AlH₂Cl* dissociation to AlH₂* + Cl* on the IrAl(110) surface exposing both Al and Ir
functional: harmonic transition-state theory on r²SCAN+rVV10//rev-vdW-DF2
remark: the same calculation in rev-vdW-DF2 missed its lab check on barriers; a bond is so stretched that an adsorbate may be little more than its pieces
log10(k_1/s⁻¹), forward step, T = 200 °C: 1.6
log10(k_1/s⁻¹), forward step, T = 300 °C: 3.5
log10(k_1/s⁻¹), forward step, T = 400 °C: 4.8
log10 of the reverse reaction rate per site in s⁻¹ at unit coverages and 300 °C: 11.9

vapor-phase elimination of atomic H from InH₃ to give InH₂
functional: PBE0-D3(BJ)//ωB97X-D3(BJ)
remark: not checked against measurements
bond dissociation energy (BDE) at 0 K: 2.91 eV

bare Ru(0001), reaction Hf(NMe2)4 → Hf(NMe2)3* + NMe2* (Hf(NMe2)4 = tetrakis(dimethylamido)hafnium) at a full inhibitor layer of ethanol (bound by EtOH → C2H5O* + ½ H2; 5.7 per nm²), 1.57 nm² cell, gas at 10 Pa
functional: transition-state theory on optB88-vdW//r²SCAN+rVV10
remark: not checked against measurements; from a constrained structure, not a true saddle; the inhibitors move aside, over an unknown barrier; with estimated vibrations
base-10 logarithm of the unimolecular rate constant from the adsorbed state in s⁻¹ at 250 °C: -17.9

BN [F-43m], As incorporated on the B sublattice, 1 × 10²⁰ cm⁻³ defects in the +1 charge state, 1 unpaired electron each, excluding scattering by free carriers
functional: r²SCAN + T-matrix and Boltzmann transport
remark: this method missed its lab check on dopants that give free carriers; the defect's scattering is probably a little low; leaves out scattering by the defect's spin or reorientation
mean phonon-defect scattering rate at 3 THz (force-constant perturbation only): 0.16 ns⁻¹
mean phonon-defect scattering rate at 4 THz (force-constant perturbation only): 0.54 ns⁻¹
mean phonon-defect scattering rate at 6 THz (force-constant perturbation only): 3.3 ns⁻¹
mean phonon-defect scattering rate at 8 THz (force-constant perturbation only): 14 ns⁻¹
mean phonon-defect scattering rate at 12 THz (force-constant perturbation only): 110 ns⁻¹
mean phonon-defect scattering rate at 16 THz (force-constant perturbation only): 110 ns⁻¹

wurtzite GaN, As incorporated on the N sublattice, charge +1, spin 1/2, about C1 symmetry, nucleus: Ga with 4 N at 1.96 to 1.97 Å, 3.27 Å from the atom with the most spin
functional: HSE
remark: the isotropic part lacks core polarization
Fermi contact term for ⁶⁹Ga: -18.3 MHz
b(⁶⁹Ga) (axial hf term, A∥ = a + 2b): 1.13 MHz

ferroelectric orthorhombic HfO₂, B incorporated on the O sublattice, site 4a, local environment Hf: 3, O: 1, mean bond length at the site 2.21 Å
functional: r²SCAN with HSE06 band edges
zero-phonon energy for electron capture at a centre of charge +4: 3.16 eV
relaxation energy for electron capture in charge state +4: 1.67 eV
300 K emission peak width (FWHM) for capture of a CBM electron by the +4 charge state: 0.73 eV

wurtzite OZn [P6₃mc], Mn incorporated on the Zn sublattice, charge +2, spin 3/2, about Cs symmetry, nucleus: Mn with 4 O at 1.77 to 1.82 Å, part of the defect and with the most spin
functional: HSE
remark: transition-metal guests' couplings missed their lab check; the orbital term is left out, and may be large
isotropic hyperfine constant a of ⁵⁵Mn: -109 MHz
A_aniso(⁵⁵Mn) (A∥ = A_iso + 2A_aniso): -27.5 MHz

CHCHC adsorbed on Al-terminated Al3Ta(110)
functional: optB88-vdW//rev-vdW-DF2
remark: the same calculation in rev-vdW-DF2 missed its lab check
formation energy (reference species: CH₄(g), H₂(g)): 3.67 eV